Simulation summary

CrNiPd14 (Amm2) by DFT (r2SCAN) → formation energy per atom -0.02 eV atom⁻¹
Ca3RuIn3Sn2 (P-62m) by DFT (r2SCAN) → formation energy per atom -0.47 eV atom⁻¹
Ca2Cu3Ge2 (C2/m) by DFT (r2SCAN) → formation energy per atom -0.34 eV atom⁻¹
SrCaAu4In2 (R-3m) by DFT (r2SCAN) → formation energy per atom -0.63 eV atom⁻¹